DFT results

We ran HSE06 on the (10-10) hexagonal Sc8Te surface (P-62m) (film thickness 21.7 Å) and found that its calculated band gap is 0.0 eV.